Simulation summary

| Formula | Space group | System | Functional | Remark | Defect formation energy [eV] |
|---|---|---|---|---|---|
| HfZr2TiO8 | C2/m | neutral Zr vacancy, 36-atom cell, from the pure elements | r2SCAN+rVV10 | - | 17.72 |
| Ga2In4As3Sb3 | Pm | neutral antisite gallium on the arsenic sublattice (site 2 of 3), 24-atom supercell, referenced to the pure elements | PET-MAD-S 1.6 (machine-learned potential) | - | 1.33 |
| quadruple perovskite Cu3Fe4LaO12 | - | neutral vacancy on the oxygen sublattice, 40-atom supercell, referenced to the pure elements | DFT (r2SCAN) | doubtful | 2.27 |
| Mg-Hf-In compound MgHf4In5 | P4/mmm | neutral vacancy on the hafnium sublattice (site 2 of 2), 40-atom supercell, referenced to the pure elements | DFT (PBEsol) | - | 1.21 |
| FeSeS | P2_1/c | neutral antisite selenium on the sulfur sublattice, 24-atom supercell, referenced to the pure elements | SevenNet-l3i5 (machine-learned potential) | - | 0.32 |
| Cu2CaSiS4 | I-42m | neutral vacancy on the calcium sublattice, 32-atom supercell, referenced to the pure elements | DFT (PBEsol) | doubtful | 4.69 |
| Th7Te12 (thorium telluride) | P-6 | neutral nitrogen at an interstitial site, Te-rich limit, 38-atom supercell | DFT (PBEsol) | - | -2.45 |
| Ti3InN (titanium indium nitride) | Cmmm | neutral antisite indium on the titanium sublattice (15-fold site), 30-atom supercell, referenced to the pure elements | hybrid DFT (HSE06) | doubtful: it includes the strain energy of another functional's geometry | 2.58 |
| Mg2Pt3Pd8 | P-1 | neutral Pt-on-Pd antisite (next to 2 Mg, 8 Pd and 2 Pt), 26-atom cell, from the pure elements | hybrid DFT (HSE06) | doubtful: it includes the strain energy of another functional's geometry | 0.03 |
| Ga3In4As4Sb3 | Cm | neutral vacancy on the indium sublattice (next to 3 As and 1 Sb), 42-atom supercell, referenced to the pure elements | hybrid DFT (HSE06) | doubtful: it includes the strain energy of another functional's geometry | 2.09 |
| Y2CrPt3Si4 (yttrium chromium platinum silicide) | P-4m2 | neutral antisite yttrium on the platinum sublattice (4-fold site), 30-atom supercell, referenced to the pure elements | r2SCAN+rVV10 | doubtful: it includes the strain energy of another functional's geometry | 3.36 |
| Mn2Au3Al | P4mm | neutral Au vacancy (next to 5 Au and 5 Mn), 24-atom cell, from the pure elements | hybrid DFT (HSE06) | doubtful: it includes the strain energy of another functional's geometry | 1.22 |